DFT results

We ran DFT (PBEsol) on rhombohedral Ag<sub>6</sub>Pd (R-3) and found that its E<sub>f</sub> is -0.03 eV/atom.
In experiments on CdSiP2 (chalcopyrite, I-42d), the smallest direct gap is 2.75 eV (300 K, A, B, C transitions unresolved, electroreflectance). When tetragonal CdSiP<sub>2</sub> (P-4m2) is calculated with HSE06 hybrid DFT, the theoretical E<sub>g</sub> (direct) is 1.314 eV and the median of the optical transition energies is 5.126 eV.
When tetragonal Mg<sub>8</sub>Ag<sub>6</sub>AlSn (I4/mmm) is calculated with r2SCAN meta-GGA, the V/N is 18.8 Å3/atom.
When tetragonal IrPd<sub>8</sub> (I4/mmm) (on the lattice of IrFe8) is calculated with DFT (PBEsol), the average nearest-neighbor distance is 2.461 angstrom and the ⟨d⟩ from the Pd site to its 12 NNs is 2.470 angstrom.
We ran MVS on orthorhombic TiMnFePt (Pmmm) (-2.4% uniaxial strain along [001]) (remark: doubtful) and found that its magnetic moment is 1.21 Bohr magnetons per atom.
We ran TPSS on orthorhombic ScGaO<sub>3</sub> (Pmn2<sub>1</sub>) (remark: doubtful: it includes the strain energy of another functional's geometry) and found that its E<sub>f</sub> is -2.53 eV/atom.
We ran DFT (PBEsol) on tetragonal Sc<sub>2</sub>FeAg (P4/mmm) and found that its E<sub>f</sub> is -0.27 eV/atom.
When rhombohedral ordered Hf<sub>0.8</sub>Ti<sub>0.2</sub>C (R-3m) is calculated with DFT-LDA, the DOS near E<sub>F</sub> (about ±0.2 eV) is 0.153 states/eV per atom.
When NaBa4Ta3O12 (Im-3m) (+3% shear strain between [110] and [001]) is calculated with r2SCAN+rVV10, the elastic strain energy is 3.415 meV atom⁻¹ and the σ<sub>shear</sub> is 2.597 GPa.
We ran r2SCAN meta-GGA on tetragonal CsKCuBrCl<sub>6</sub> (P4<sub>2</sub>/mmc) and found that its average electron effective mass is 0.35 m_0.
We ran DFT (PBEsol) on tetragonal VRh<sub>8</sub> (I4/mmm) and found that its bulk modulus B is 289 GPa.
When Y2Co6Al3B (P-6m2) (-2% uniaxial strain along [0001]) is calculated with DFT (PBEsol), the V/N is 13.4 Å3/atom.